First-principles data

* CaInAlS4 [I-4]: r²SCAN high-frequency dielectric constant 4.90, lowest optical phonon frequency at Γ 88 1/cm, highest zone-centre phonon wavenumber with the longitudinal-optical (LO) correction 488 1/cm, mean infrared-active phonon frequency 121 1/cm
* ThIrSb [F-43m]: r²SCAN high-frequency dielectric constant 20.81, lowest optical phonon frequency at Γ 89 1/cm, highest zone-centre phonon wavenumber with the longitudinal-optical (LO) correction 153 1/cm
* post-perovskite NaMgF3: r²SCAN high-frequency dielectric constant 1.92, lowest optical phonon frequency at Γ 110 1/cm, highest zone-centre phonon wavenumber with the longitudinal-optical (LO) correction 604 1/cm
* LuSbO4 [P2/c]: r²SCAN high-frequency dielectric constant 3.99, lowest optical phonon frequency at Γ 99 1/cm, highest zone-centre phonon wavenumber with the longitudinal-optical (LO) correction 770 1/cm